Computed values

compound  symmetry  functional  remark  result
Sr2PbO4  Pbam  r²SCAN  -  energy separation between the two highest valence bands 0.00 eV
orthorhombic VTi$_2$B$_4$  Immm, No. 71  r²SCAN  -  partial DOS of Ti 3d states at E$_F$ per eV and Ti atom 0.63; partial DOS of V 3d states at E$_F$ per eV and V atom 0.90; partial DOS of B 2p states at E$_F$ per eV and B atom 0.061
cubic CaSr$_4$B$_3$N$_6$  Im-3m, No. 229  r²SCAN  -  real part ε$_1$ of the complex permittivity for 633 nm light 2.5; absorptive part ε$_2$ of the complex permittivity for 633 nm light 0.32
monoclinic GaAuNi$_3$La  P2/m, No. 10  r²SCAN  -  real part ε$_1$ of the complex permittivity for 633 nm light -7.1; absorptive part ε$_2$ of the complex permittivity for 633 nm light 20
tetragonal Mn$_2$BaP$_2$  I4/mmm, No. 139  HSE  -  calculated band gap 1.03 eV
rhombohedral PaCrCd$_4$O$_8$  R3m, No. 160  r2SCAN+U  -  distance to the convex hull 225 meV atom⁻¹; density 7.28 g/cm3; SOC-corrected formation energy -1.982 eV/atom
hexagonal SnCuY$_3$S$_7$  P6$_3$, No. 173  r²SCAN  -  r2SCAN gap without SOC 1.84 eV
RbTaN2  I-42d  r²SCAN  -  E$_{form}$ -1.11 eV/atom
tetragonal AgNiCaGe  P4/nmm, No. 129  r²SCAN  -  Fermi-level density of states 0.63 per eV per atom
monoclinic Mo$_3$W$_8$Ta  C2/m, No. 12  r²SCAN  -  per-atom electron population of the occupied Ta(5d) states 4.0; band center ε_5d − E$_F$ of occupied Ta states -2.77 eV; per-atom electron population of the occupied W(5d) states 4.9; band center ε_5d − E$_F$ of occupied W states -3.03 eV; per-atom electron population of the occupied Mo(4d) states 5.2; band center ε_4d − E$_F$ of occupied Mo states -3.05 eV
orthorhombic Ni$_2$Lu$_3$Ge$_3$  Cmcm, No. 63  r²SCAN  metallic, and in good metals electrons carry most of the heat  bulk-to-shear modulus ratio 1.52; longitudinal sound velocity 4.58 km s⁻¹; transverse elastic wave velocity v$_t$ 2.71 km s⁻¹; average sound velocity 3.00 km s⁻¹; Debye temperature (Θ$_D$) 342 K; minimum lattice thermal conductivity κ$_{min}$ 0.82 W/(m K)
rhombohedral NpRbS$_2$  R-3m, No. 166  r2SCAN+rVV10  -  magnitude of the spin contribution to the neptunium magnetic moment in the presence of SOC 3.53 Bohr magnetons; net spin moment μ$_S$ from a spin-orbit calculation 3.88 μB per formula unit